DFT results

Formula	Method	Remark	Maximum binding energy over all sites, relative to the free atom (positive = bound) [eV]	Penetration transition-state energy vs. free atom [eV]	ΔE at the most stable site, relative to an adatom on the defect-free sheet [eV]	Relative energy of the pass-through transition state (zero: adatom on pristine sheet) [eV]
In adatom on free-standing bicrystalline graphene with a pentagon-heptagon tilt boundary, θ = 21.8°	rev-vdW-DF2 on r2SCAN+rVV10 geometries	the same calculation in r2SCAN+rVV10 missed its lab check	1.49	7.44	-0.55	8.38